First-principles data

With binary-encounter-Bethe (BEB) theory on G0W0 levels//ωB97X-D3(BJ), we obtain for gaseous TaBr (name: tantalum monobromide) (remark: not checked against measurements; a ground state's spin is unsure) a total electron ionization cross section at 50 eV of 11.5 Å², a total electron ionization cross section at 70 eV of 11.2 Å², a total electron ionization cross section at 100 eV of 10.3 Å², a total electron ionization cross section at 200 eV of 7.56 Å², a total electron ionization cross section at 500 eV of 4.21 Å² and a total electron ionization cross section at 1000 eV of 2.50 Å².

With binary-encounter-Bethe (BEB) theory on Hartree-Fock orbitals with an ωB97M-V threshold, we obtain for gaseous Cr(CO)5(NCMe) (name: (acetonitrile)pentacarbonylchromium) (remark: not checked against measurements; its ionization threshold is unsure) a total electron ionization cross section at 50 eV of 19.8 Å², a total electron ionization cross section at 70 eV of 22.2 Å², a total electron ionization cross section at 100 eV of 22.8 Å², a total electron ionization cross section at 200 eV of 19.7 Å², a total electron ionization cross section at 500 eV of 12.3 Å² and a total electron ionization cross section at 1000 eV of 7.69 Å².

With binary-encounter-Bethe (BEB) theory on G0W0 levels//ωB97X-D3(BJ), we obtain for gaseous Ir(iPr-amd)(CO)2 (name: dicarbonyl(N,N'-diisopropylacetamidinato)iridium) (remark: not checked against measurements) a total electron ionization cross section at 50 eV of 37.8 Å², a total electron ionization cross section at 70 eV of 40.2 Å², a total electron ionization cross section at 100 eV of 39.4 Å², a total electron ionization cross section at 200 eV of 31.7 Å², a total electron ionization cross section at 500 eV of 18.8 Å² and a total electron ionization cross section at 1000 eV of 11.4 Å².

Calculations on gaseous CoCp(CO)(PH3) (name: carbonyl(cyclopentadienyl)(phosphine)cobalt) with binary-encounter-Bethe (BEB) theory on G0W0 levels//ωB97X-D3(BJ) (remark: not checked against measurements) yield a total electron ionization cross section at 50 eV of 22.6 Å², a total electron ionization cross section at 70 eV of 24.2 Å², a total electron ionization cross section at 100 eV of 24.1 Å², a total electron ionization cross section at 200 eV of 20.0 Å², a total electron ionization cross section at 500 eV of 12.3 Å² and a total electron ionization cross section at 1000 eV of 7.62 Å².

With binary-encounter-Bethe (BEB) theory on G0W0 levels//ωB97X-D3(BJ), we obtain for gaseous Si(NMe2)(OMe)2 (name: (dimethylamido)dimethoxosilicon) (remark: not checked against measurements) a total electron ionization cross section at 50 eV of 19.9 Å², a total electron ionization cross section at 70 eV of 21.2 Å², a total electron ionization cross section at 100 eV of 20.8 Å², a total electron ionization cross section at 200 eV of 16.7 Å², a total electron ionization cross section at 500 eV of 9.89 Å² and a total electron ionization cross section at 1000 eV of 6.01 Å².

With binary-encounter-Bethe (BEB) theory on G0W0 levels//ωB97X-D3(BJ), we obtain for gaseous Nb(NtBu)(NEt2) (name: (tert-butylimido)(diethylamido)niobium) (remark: not checked against measurements; a ground state's spin is unsure) a total electron ionization cross section at 50 eV of 34.7 Å², a total electron ionization cross section at 70 eV of 36.1 Å², a total electron ionization cross section at 100 eV of 34.7 Å², a total electron ionization cross section at 200 eV of 27.1 Å², a total electron ionization cross section at 500 eV of 15.7 Å² and a total electron ionization cross section at 1000 eV of 9.48 Å².